Calculated properties

DFT (r2SCAN) gives a free-standing (101̄0) slab, 1.41 nm thick, of ruthenium (P6₃/mmc, no. 194) (12-atomic-layer slab, Ru termination on both sides, each cut 0.78 Å above the adjacent layer, 300 K, current ∥ [12̄10]) (remark: not checked against measurements; magnetic here, unlike the bulk, perhaps spuriously; functionals differ widely on its moments) a ballistic-limit G/W of 24.4 G₀/nm, a specific ballistic conductance Gb/A of 1.34 ×10¹⁵ S/m², an area-normalized ballistic conductance relative to bulk of 0.921, a conductivity relative to bulk at the same constant relaxation time of 0.736 and a percentage of ballistic conductance carried by majority-spin electrons of 53 %. DFT (r2SCAN) predicts that a free-standing (010) slab, 0.9 nm thick, of platinum silicide (Pnma, no. 62) (5-monolayer film, J ∥ [100], 300 K) (remark: not checked against measurements) has a ballistic-limit G/W of 4.50 G₀/nm, a specific ballistic conductance Gb/A of 0.386 ×10¹⁵ S/m², an area-normalized ballistic conductance relative to bulk of 0.846 and a conductivity relative to bulk at the same constant relaxation time of 0.549. RPBE on rescaled r2SCAN geometries gives a free-standing (110) slab, 0.63 nm thick, of rhodium aluminide (Pm3̄m, no. 221) (3 atomic layers thick, top surface covered by an ordered oxygen overlayer at 8 atoms nm⁻², T = 300 K, current ∥ [11̄0]) (remark: not checked against measurements) a ballistic-limit G/W of 2.87 G₀/nm, a specific ballistic conductance Gb/A of 0.348 ×10¹⁵ S/m², an area-normalized ballistic conductance relative to bulk of 0.828, a conductivity relative to bulk at the same constant relaxation time of 0.277 and a fraction of the adsorbate-free film's ballistic conductance along the same lattice direction of 0.525. DFT (r2SCAN) predicts that a free-standing (110) slab, 1.74 nm thick, of silver (Fm3̄m, no. 225) (12-monolayer film, J ∥ [001], 300 K) (remark: not checked against measurements) has a Sharvin conductance per width GSh/W at a Fermi-level offset of -0.2 eV of 16.8 G₀/nm, a Sharvin conductance per width GSh/W at a Fermi-level offset of -0.1 eV of 17.0 G₀/nm, a Sharvin conductance per width GSh/W at a Fermi-level offset of +0.1 eV of 17.4 G₀/nm and a Sharvin conductance per width GSh/W at a Fermi-level offset of +0.2 eV of 17.3 G₀/nm.